{"formula": "molybdenum chromium silicide (MoCr2Si6)", "sg": "#21", "case": "(001) facet, 12.9 Å thick layer", "xc": "PET-OMat-S (machine-learned potential)", "surface energy [J m-2]": 1.65}
{"formula": "magnesium tin arsenide (MgSnAs2)", "sg": "#160", "case": "(11-20) facet, 8.7 Å thick layer", "xc": "DFT-PBE", "surface energy [J m-2]": 0.46}
{"formula": "hafnium nickel antimonide (HfNi2Sb)", "sg": "#194", "case": "(10-10) facet, 10.8 Å thick layer", "xc": "MACE-MPA-0 (machine-learned potential)", "surface energy [J m-2]": 1.87}
{"formula": "fcc Co", "case": "(110) facet, 7.4 Å thick layer", "xc": "DFT-PBE", "remark": "doubtful: it includes the strain energy of another functional's geometry", "surface energy [J m-2]": 2.46, "expt.": "Co (Fm-3m): mean surface energy = 2.282 J/m² (high temperature, near melting point)"}
{"formula": "aluminum niobium oxide (AlNbO4)", "sg": "#65", "case": "(010) facet, 9.7 Å thick layer", "xc": "DFT (LDA)", "surface energy [J m-2]": 0.71}
{"formula": "titanium nickel silicide (TiNiSi4)", "sg": "#166", "case": "(11-20) facet, 7.3 Å thick layer", "xc": "DFT-PBE", "remark": "doubtful: it includes the strain energy of another functional's geometry", "surface energy [J m-2]": 1.49}
{"formula": "Ga4P2AsSb", "sg": "#160", "case": "(11-20) facet, 6.0 Å thick layer", "xc": "DFT (r2SCAN)", "remark": "doubtful: it includes the strain energy of another functional's geometry", "surface energy [J m-2]": 0.70}
{"formula": "EuGe2-type SrGe2", "case": "(11-20) facet, 10.3 Å thick layer", "xc": "DFT-PBEsol", "surface energy [J m-2]": 0.69}
{"formula": "Y2C electride", "sg": "R-3m", "case": "(11-20) surface, 5.4 Å film", "xc": "DFT (LDA)", "remark": "doubtful: it includes the strain energy of another functional's geometry", "surface energy [J m-2]": 1.55}
{"formula": "ordered Mg0.5Zn0.5Te", "sg": "#156", "case": "(11-20) facet, 11.2 Å thick layer", "xc": "PET-OMAD-S+D3(BJ) (machine-learned potential)", "surface energy [J m-2]": 0.50}
{"formula": "Hf2TiCN2", "sg": "#156", "case": "(11-20) facet, 9.5 Å thick layer", "xc": "DFT-PBEsol", "surface energy [J m-2]": 3.32}
{"formula": "TiGeSi", "sg": "C2/c", "case": "(100) surface, 8.5 Å film", "xc": "DFT-PBE", "remark": "doubtful: it includes the strain energy of another functional's geometry", "surface energy [J m-2]": 1.54}
{"formula": "Ti3CN2", "sg": "#164", "case": "(10-10) facet, 7.8 Å thick layer", "xc": "DFT-PBEsol", "surface energy [J m-2]": 3.35}
{"formula": "Mn-Au compound MnAu4", "sg": "#87", "case": "(110) facet, 9.1 Å thick layer", "xc": "SevenNet-0 (machine-learned potential)", "surface energy [J m-2]": 0.79}
{"formula": "Ga3AlAs4", "sg": "P3m1", "case": "(11-20) surface, 8.1 Å film", "xc": "DFT-PBE", "surface energy [J m-2]": 0.51}
{"formula": "Ag-Cu-Al compound AgCu4Al5", "sg": "#8", "case": "(010) facet, 4.1 Å thick layer", "xc": "PET-OMat-S (machine-learned potential)", "surface energy [J m-2]": 1.10}